DFT results

r2SCAN gives LuSc3H4O4Se4 (Cm) a LuHOSe–ScHOSe mixing energy (P21/m endmembers as reference) of 3.555 meV/atom.